crystal & space group & case & theory & isotropic component of the boron-11 hyperfine interaction [MHz] & A_dip(¹¹B) (A∥ = A_iso + 2A_dip) [MHz] & ¹¹B quadrupolar coupling constant C_Q [MHz] & net spin within the atom's Voronoi cell [electrons] \\
\hline
BN (boron nitride) & F-43m, no. 216 & vacancy on the boron sublattice, charge -1, spin 1, about Cs symmetry, nucleus: B with 4 N at 1.52 to 1.59 Å, 1.52 Å from the atom with the most spin, mean of 4 alike & DD-PBE0 on HSE06 geometries & -8.33 & 1.47 & 0.44 & -0.004 \\